Simulation summary

Formula & Space group & Case & Method & Remark & Result \\
\hline
Mg2Pt4B & Cmmm & (001) plane strained biaxially by -3% & PET-OMAD-S (machine-learned potential) & - & strain energy Es 31.68 meV/atom; mean in-plane stress σ∥ (positive = tensile) -12.37 GPa \\
Fe2InTaO6 & R3 & - & r²SCAN & doubtful: the run may have ended in a false, metastable or unconverged electronic or spin state & net magnetic moment μ 0.01 μB/atom \\
Si5Se6 & C2/m & - & PBEsol & - & density of states within about 0.4 eV of the Fermi energy 0.339 states/eV per atom \\
ordered In0.5Ga0.5P0.25As0.75 & F-43m & - & r²SCAN & - & average volume per atom 24.9 Å³/atom \\